Calculated properties

When the reaction Hf-O + NH3 → Hf-NH2 + H-O of one molecule with one Hf-O bond in Hf2Si2O5N2 glass (at the top of the barrier, for one 2.02 Å bond picked for a low TS, first shell of attacked Hf: 6 O, of leaving O: 2 Hf, angle at that O: 104°) is calculated with r2SCAN+rVV10 (remark: a learned potential made the glass; other bonds change too), the net atomic charge on the attacked Hf (Bader) is 2.65 e, the leaving O Bader charge is -1.32 e, the Bader charge of the molecule-derived N is -1.44 e and the Bader charge of the transferred hydrogen is 0.62 e.